amorphous SiO<sub>2</sub> with 4.1 OH/nm², band of the Si-O stretch of OH bonded to Si (mixed with the motion of the slab's own bonds; the lower in wavenumber of 2 such; 4 modes per cell) at the reacting site before the step O-H* + Hf(NEtMe)4 → O-Hf(NEtMe)3* + HNEtMe, cell covering 1.5 square nanometres
functional: r²SCAN+rVV10
remark: not checked against measurements; one small patch, and a learned potential made the glass
absolute IR intensity A per cell (E-field perpendicular to the surface): 270 km/mol